Compound  Case  Theory  Remark  Formation energy with the electron reservoir at the electrode Fermi level and N2 molecules as the atomic reservoir [eV]
interstitial N in a stack of amorphous HfO2 between TiN(001) electrodes with 5.2 extra O per nm²  interface #1, 1.2 Å from the electrode's outermost atomic layer, 8.6×10¹³/cm²  DFT (r2SCAN)  one site in one model; includes another atom's leaving its site; includes a wider rearrangement of the stack; not checked against measurements  1.24